{"formula": "transition state of the gas-phase protolysis W((CH3)3CN)2(N(CH3)2)2 + HCOOH → W((CH3)3CN)2(N(CH3)2)(HCOO) + HN(CH3)2", "case": "on the singlet potential energy surface", "xc": "ωB97X-D3(BJ)", "breaking tungsten–nitrogen bond distance [Å]": 2.08, "Mayer bond order of the breaking W–N bond": 0.72, "breaking hydrogen–oxygen bond distance [Å]": 1.09, "Mayer bond order of the breaking H–O bond": 0.73, "r_W–O (forming bond) [Å]": 2.81, "Mayer bond order between the bond-forming W and O atoms": 0.16}